Simulation summary

We ran r²SCAN with HSE06 band edges on a rubidium monovacancy (VRb) in monoclinic RbZn4(BO3)3 in #13 (in the growth that favours it most) (remark: further charges may be stable) and found that its ΔEf(q = 0) with the Fermi energy at the VBM is 2.20 eV and its ΔEf(q = -1) with the Fermi energy at the VBM is 3.46 eV.
We ran r²SCAN+rVV10 on the (001) face of monoclinic Ba2Cd2Sb3 in #12 (Ba-terminated, with Sb beneath, from the bulk band edges) and found that its ionisation energy is 3.16 eV.
When the (100) face of L21 Co2VAl (terminated by 2 Co, with VAl beneath and, on the other side, VAl-terminated, with 2 Co beneath) is calculated with DFT (r2SCAN), the avg. surface energy γs is 3.01 J m⁻² and the directionally averaged mean tensile surface stress f is 2.8 N/m.
We ran r²SCAN+U+rVV10 on the (0001) face of hexagonal Rb3W2Cl9 in #194 (Rb-terminated, with 3 Cl beneath, from the bulk band edges) and found that its conduction band minimum below the vacuum level is 2.00 eV.
We ran r²SCAN with HSE06 band edges on interstitial H in Na3Sn2ClF6 in R-3c (in the growth that favours it most) and found that its defect formation enthalpy with the Fermi energy at midgap is 1.65 eV.
When interstitial H in CaAcAgTe3 in P21/m is calculated with r²SCAN+rVV10 with HSE06 band edges (remark: further charges may be stable), the ε(1+/1-) − Ev is 0.92 eV and the Ec − ε(1+/1-) is 0.56 eV.
We ran r²SCAN with HSE06 band edges on a lithium atom occupying a strontium lattice site (LiSr) in monoclinic Sr2ScSbO6 (in the growth that favours it most) and found that its ΔEf(q = +1) with the Fermi energy at the VBM is 2.09 eV, its ΔEf(q = 0) with the Fermi energy at the VBM is 2.28 eV and its ΔEf(q = -1) with the Fermi energy at the VBM is 3.19 eV.
When Li on Ca's site in K2NiF4-type Ca2SiO4 in I4/mmm is calculated with r²SCAN with HSE06 band edges (remark: further charges may be stable), the N_unpaired (q = 0) is 1 and the N_unpaired (q = -1) is 0.00.
When the (100) face of monoclinic Ge2TeSe in #6 (terminated by a half-occupied layer of Te, with Ge beneath) is calculated with r²SCAN+rVV10, the E_vac − EF is 5.31 eV.
We ran r²SCAN+rVV10 on the (10-1) face of monoclinic LaCeBr4 in #10 (terminated by a half-occupied layer of Br, with a half-occupied layer of Ce, a half-occupied layer of Br and LaBr2 beneath) and found that its E_vac − EF is 3.84 eV.
We ran hybrid DFT (HSE06) on the tellurium-zinc pair (TeAs–ZnGa) in cubic GaAs and found that its binding energy for Te(As)[1+] + Zn(Ga)[1-] ⇌ (Te(As)-Zn(Ga))[0] (positive = bound) is 0.47 eV.
We ran hybrid DFT (HSE06) on La on Hf's site next to S on O's site in monoclinic HfO2 in P21/c (remark: a level of La_Hf–S_O may be missing) and found that its metastable ε(2+/1+) − Ev is 1.20 eV, its metastable Ec − ε(2+/1+) is 4.49 eV, its metastable ε(1+/0) − Ev is 2.65 eV, its metastable Ec − ε(1+/0) is 3.03 eV, its metastable ε(0/1-) − Ev is 1.95 eV and its metastable Ec − ε(0/1-) is 3.74 eV.
When the (010) face of orthorhombic Ba3Sc(CO3)F7 in #63 (Sc-terminated, with 4 F and 2 Ba beneath, from the bulk band edges) is calculated with hybrid DFT (HSE06), the conduction band minimum below the vacuum level is -0.30 eV.
We ran DFT (r2SCAN) on a neutral Zn vacancy in LaZnSn in P63/mmc (Zn-rich) and found that its defect formation energy is 1.11 eV.
We ran hybrid DFT (HSE06) on a tellurium atom occupying an antimony lattice site (TeSb) in orthorhombic CsSbF4 in #55 (site 4g at 0.03 0.37 0) and found that its ε(1+/1-) − Ev is 3.24 eV and its Ec − ε(1+/1-) is 2.60 eV.
We ran DFT (r2SCAN) on the (210) face of rock-salt MgS (terminated by a half-occupied layer of MgS, with MgS beneath, from the bulk band edges) and found that its ionisation energy is 5.73 eV.
We ran r²SCAN+rVV10 on the (001) surface of C12H8MnN4S2 in C2/c (ending in S over C and H, from the bulk band edges) and found that its ionisation energy is 5.74 eV.
We ran r²SCAN+rVV10 on the (001) surface of NbF4 in I4/mmm (ending in F over NbF2) and found that its outward displacement of the outermost F atoms relative to the slab centre is -0.01 Å.
When the (100) face of tetragonal PtS (terminated by a half-occupied layer of PtS2, with Pt beneath) is calculated with DFT (r2SCAN), the offset of occupied surface levels above the VB edge is 0.16 eV and the mean in-plane tensile surface stress is -0.1 N/m.
We ran r²SCAN with HSE06 band edges on O vacancy in MgSn2O5 in Cmcm (site 8f at 0 0.05 0.12) (remark: further charges may be stable) and found that its N_unpaired (q = +2) is 0.00, its N_unpaired (q = +1) is 1 and its N_unpaired (q = 0) is 0.00.
When a beryllium monovacancy (VBe) in tetragonal HgBeTe2 in #122 (in the growth that favours it most) is calculated with r²SCAN+rVV10 with HSE06 band edges (remark: further charges may be stable), the ΔEf(q = +2) with the Fermi energy at the VBM is 1.24 eV, the ΔEf(q = +1) with the Fermi energy at the VBM is 1.32 eV, the ΔEf(q = 0) with the Fermi energy at the VBM is 1.39 eV, the ΔEf(q = -1) with the Fermi energy at the VBM is 1.59 eV and the ΔEf(q = -2) with the Fermi energy at the VBM is 1.92 eV.
We ran r²SCAN with HSE06 band edges on a selenium monovacancy (VSe) in orthorhombic Nb2Pd3Se8 in #55 (site 4h at 0.07 0.38 0.5, in the growth that favours it most) and found that its defect formation enthalpy with the Fermi energy at midgap is 1.33 eV.
We ran DD-RSH-CAM on a nitrogen atom occupying a sulfur lattice site (NS) in trigonal AgScP2S6 in #163 (remark: further charges may be stable) and found that its ε(0/1-) − Ev is 0.75 eV and its Ec − ε(0/1-) is 2.82 eV.
We ran DFT (r2SCAN) on Al on C's site next to a vacancy of C in C in Fd-3m (remark: Al_C–v_C(-3) may not be converged) and found that its binding energy for Al(C)[1-] + V(C)[2-] ⇌ (Al(C)-V(C))[3-] (positive = bound) is 7.04 eV.